1. Si₃C₅, sheet: PBEsol (remark: doubtful: the cell and its end members may not have kept one structure) ΔE_mix vs. isostructural 2D C and 2D Si 281.1 meV per atom
2. Si₅C₃, sheet: PBE (remark: doubtful: the cell and its end members may not have kept one structure) ΔE_mix vs. isostructural 2D C and 2D Si 260.9 meV per atom